Simulation summary

At the r2SCAN level, La2Pt6Ge in C2/m shows a density of states at the Fermi energy of 0.39 per eV per atom.
At the r2SCAN level, MoNi2Pd in P4/mmm shows an average Bader volume of Mo of 13.5 Å3, an average Bader volume of Ni of 11.4 Å3 and an average Bader volume of Pd of 15.0 Å3.
At the r2SCAN level, Ba4ZnTiTa2O12 in P4/mmm shows an elastic shear modulus of 91.3 GPa, a tensile modulus of 231 GPa, a Poisson coefficient of 0.26, a density of 7.51 g cm⁻³, a B of 163 GPa and a universal elastic anisotropy index of 0.17.
At the r2SCAN level, SrSO4 in P21/c shows an electron effective mass along b of 0.48 m_e, an electron effective mass me* at 15° from a of 0.49 m_e and an electron effective mass at 15° from c* of 0.51 m_e.
At the r2SCAN+rVV10 level, NaIn2NpBr6 in R3 shows a computed direct band gap of 1.91 eV and a bandgap calculated with spin–orbit coupling (SOC) of 1.81 eV.
At the r2SCAN level, Sc3Ni4Ga2 in C2/m shows an intensity reflection coefficient at 450 nm of 47 %, an intensity reflection coefficient at 550 nm of 52 %, an intensity reflection coefficient at 633 nm of 52 % and an intensity reflection coefficient at 650 nm of 52 %.
At the r2SCAN level, YCu8Zn3 in P3m1 shows a Vzz(Y) of -4.03 ×10²¹ V/m² and an asymmetry parameter of the electric field gradient at Y of 0.00.
At the r2SCAN level, Y2CoGa in P4/mmm shows a computed energy gap of 0.00 eV.